Simulation summary

HSE predicts that Sn substituting for Sb in Al5As3Sb2 (Cm) (1 in 6) has a computed occupied-unoccupied gap of 0.000 eV.

r²SCAN gives La3ZnAlS7 (P6_3) a computed largest eigenvalue gap in the neighborhood of the Fermi level of 2.714 eV and a computed occupied-unoccupied gap of 2.714 eV.